DFT results

With LAK on r2SCAN geometries, we obtain for an O atom (bonded to 1 In, 1 Ga and 1 Zn; to 1 In, 1 Ga and 2 Zn without the defect; 1.59 Å from the defect) at interstitial H (charge -1; as a hydroxyl; nearest metals Zn at 2.4 Å, Zn at 2.5 Å, Zn at 2.7 Å, In at 3.2 Å and Ga at 3.3 Å) in amorphous InGaZnO4 of low density (5.53 g/cm³) (remark: such values missed their lab check; a learned potential made the glass; it may ionize in a larger cell; metals trap two of the electrons, and in HSE06 such forms are almost never as stable as charge +1; includes a lasting rearrangement of the glass) a quadrupole coupling C_Q of ¹⁷O of -2.48 MHz.